First-principles data

With PBEsol on HSE06 geometries, we obtain for the In–Mn complex (In_Ga–Mn_Ga) in GaN (charge +1, spin 3/2, about C1 symmetry, nucleus: Ga with 4 N at 1.93 to 2.01 Å, 3.18 Å from the atom with the most spin) a ⁶⁹Ga quadrupolar coupling constant CQ of 17.1 MHz and a ∫(ρ↑ − ρ↓) dV over the atom's Voronoi cell of 0.008 electrons.

Calculations on Li on Ga's site in beta-Ga2O3 [C2/m] (charge 0, spin 1, on the Ga site with 4 O at a mean 1.84 Å, about C1 symmetry, nucleus: Ga with 4 O at 1.82 to 1.89 Å, 3.54 Å from the atom with the most spin) with PBEsol on HSE06 geometries yield a ⁶⁹Ga quadrupolar coupling constant CQ of -20.9 MHz and a ∫(ρ↑ − ρ↓) dV over the atom's Voronoi cell of -0.004 electrons.